| Formula | Symmetry | Method | Cell parameter a [Å] | Unit-cell parameter c [Å] | Mass per unit volume [g cm⁻³] | Mean nearest-neighbour (NN) spacing [Å] | Minimum first-shell distance around Sn [Å] | d_max from Sn to its first coordination shell [Å] |
|---|---|---|---|---|---|---|---|---|
| SnPb | No. 166 | r2SCAN | 4.787 | 46.83 | 6.987 | 2.907 | 2.844 | 2.933 |